## bare Ru(0001), reaction [C4H7O]* + Ru(dmbd)(CO)3 → [C4H7O]Ru(dmbd)(CO)2* + CO (Ru(dmbd)(CO)3 = tricarbonyl(2,3-dimethylbutadiene)ruthenium) at a full inhibitor layer of butanal (bound by butanal → C4H7O* + ½ H2; 3.8 per nm²), less one molecule per cell,, 1.57 nm² cell
r2SCAN+rVV10 results
remark: a spectator ligand has slipped on or left its metal
Bader charge on the reacting O atom in the transition state: -1.13 e
Bader charge on the reacting Ru atom in the transition state: 0.84 e
Bader charge on the reacting C atom in the transition state: 1.17 e